Within PBEsol+D3(BJ), iodine on the selenium site (site 1 of 3) in In3GaTeSe3 [P3m1, #156] (1 in 12) (remark: doubtful: it includes the strain energy of another functional's geometry) is found to have a ΔE_sub of 0.29 eV.

Within SevenNet-0+D3(BJ) (machine-learned potential), sulfur on the bromine site in P-aurous bromide (under +1.2% of biaxial strain in the (001) plane, 1 in 16) is found to have a ΔE_sub of 0.92 eV.

Zinc on the gallium site (site 4 of 8) in ordered GaAs0.875Sb0.125 [Cm, #8] (1 in 24) was studied in optB88-vdW (remark: doubtful: it includes the strain energy of another functional's geometry), where its ΔE_sub equals 0.52 eV.

Au substituting for Pb (site 1 of 3) in PbSnSe2 [P1] (1 in 6) was studied in DFT (PBE) (remark: doubtful: it includes the strain energy of another functional's geometry), where its ΔE_sub equals 1.65 eV.

Indium on the titanium site in ordered Hf0.5Ti0.5S2 [P3m1, #156] (1 in 4) was studied in DFT-LDA (remark: doubtful: it includes the strain energy of another functional's geometry), where its ΔE_sub equals 3.56 eV.

Cadmium on the indium site in InTe (indium(II) telluride) [P63/mmc, #194] (1 in 16) was studied in PBE+D3(BJ) (remark: doubtful), where its ΔE_sub equals 0.38 eV.

Silicon on the germanium site in LiBe2PbGe [P4/nmm, #129] (1 in 6) was studied in DFT (PBE), where its ΔE_sub equals -0.01 eV.

Within r2SCAN+D3(BJ), bromine on the selenium site (next to 3 Ti) in ordered Hf0.5Ti0.5Se2 [P-3m1, #164] (1 in 16) is found to have a ΔE_sub of -0.49 eV.

Within SevenNet-l3i5 (machine-learned potential), Al substituting for Hg in HgZnSe2 [R3m] (under -1% of biaxial strain in the (0001) plane ({111} on the underlying cubic axes), 1 in 7) is found to have a ΔE_sub of -1.90 eV.

Within DFT-LDA, Pb substituting for Ga in InGaN2 [R3m] (1 in 7) (remark: doubtful: it includes the strain energy of another functional's geometry) is found to have a ΔE_sub of 2.69 eV.

Within DFT (PBEsol), silicon on the aluminum site (site 3 of 4) in Ti2WAl9 [P4/mmm, #123] (1 in 18) is found to have a ΔE_sub of 0.29 eV.

Tungsten on the zirconium site in ZrAgCu4 [F-43m, #216] (1 in 4) was studied in PET-OMAD-S (machine-learned potential), where its ΔE_sub equals 3.19 eV.

Within PET-OMat-S (machine-learned potential), indium on the hafnium site (4-fold site) in Hf3N4 (trihafnium tetranitride) [I41/amd, #141] (1 in 12) is found to have a ΔE_sub of 5.05 eV.

Aluminum on the tin site in HfSnS4 [Imma, #74] (1 in 4) was studied in DFT (PBEsol), where its ΔE_sub equals -0.86 eV.

Within DFT (PBE), germanium on the indium site in wurtzite indium mononitride (1 in 18) (remark: doubtful: it includes the strain energy of another functional's geometry) is found to have a ΔE_sub of -0.19 eV.

Within PET-MAD-S 1.6 (machine-learned potential), P substituting for Se (site 2 of 2) in TlGaTeSe [Ama2] (1 in 8) is found to have a ΔE_sub of 1.73 eV.

Gallium on the silicon site (site 2 of 2) in ordered Ge0.5Si2.5N4 [I-4, #82] (1 in 10) was studied in DFT-LDA, where its ΔE_sub equals 2.85 eV.

Within PET-MAD-S 1.6 (machine-learned potential), nitrogen on the gallium site (next to 2 Ge) in Ga13Ge2 [R-3m, #166] (1 in 26) is found to have a ΔE_sub of 1.21 eV.

Within PBE+D3, Pb substituting for Ga in a sheet of AlGaCl6 (1 in 4) (remark: doubtful: it includes the strain energy of another functional's geometry) is found to have a ΔE_sub of 1.55 eV.

Within MACE-MPA-0 (machine-learned potential), titanium on the hafnium site (site 1 of 2) in ordered Hf0.75Zr0.25O2 [I-42m, #121] (1 in 6) is found to have a ΔE_sub of 1.64 eV.

Within r2SCAN+D3(BJ), arsenic on the tellurium site (site 2 of 4) in In3Ga3Se2Te4 [Cm, #8] (1 in 12) is found to have a ΔE_sub of 1.15 eV.

Lead on the indium site in Ti2Fe4InAs [R-3m, #166] (1 in 4) was studied in DFT (PBE), where its ΔE_sub equals 1.21 eV.

Zinc on the magnesium site in diopside (calcium magnesium disilicate) (1 in 4) was studied in SevenNet-0+D3(BJ) (machine-learned potential), where its ΔE_sub equals 3.25 eV.

Niobium on the tungsten site (site 2 of 4) in ordered WSe1.25Te0.75 [P3m1, #156] (1 in 12) was studied in PET-OMat-S+D3(BJ) (machine-learned potential), where its ΔE_sub equals -1.17 eV.

Indium on the germanium site in Ge2As2Te5 [P-3m1, #164] (1 in 8) was studied in DFT-LDA (remark: doubtful: it includes the strain energy of another functional's geometry), where its ΔE_sub equals -0.25 eV.

Silicon on the arsenic site in KNa2AsO4 [I-42m, #121] (1 in 4) was studied in SCAN (remark: doubtful: it includes the strain energy of another functional's geometry), where its ΔE_sub equals -1.99 eV.

Within r2SCAN+D4, arsenic on the tellurium site in ordered BeTe0.75Se0.25 [P-43m, #215] (1 in 12) (remark: doubtful: it includes the strain energy of another functional's geometry) is found to have a ΔE_sub of 1.23 eV.

Cadmium on the aluminum site (next to 9 Al and 2 Ru) in RuCuAl12 [Amm2, #38] (1 in 48) was studied in DFT (PBEsol), where its ΔE_sub equals 0.45 eV.

Within AM05, silver on the nickel site in Fe3Ni [Fm-3m, #225] (1 in 8) (remark: doubtful: it includes the strain energy of another functional's geometry) is found to have a ΔE_sub of 1.51 eV.

Zinc on the aluminum site in YAlO3 (yttrium monoaluminate) [R-3c, #167] (1 in 8) was studied in DFT (PBE), where its ΔE_sub equals 6.39 eV.

Within PET-OMAD-S (machine-learned potential), arsenic on the bismuth site in PdBi [P63/mmc, #194] (1 in 16) is found to have a ΔE_sub of 0.27 eV.

Phosphorus on the oxygen site in TiO2 (titanium(IV) oxide) [P3121, #152] (1 in 18) was studied in DFT (PBE), where its ΔE_sub equals 5.83 eV.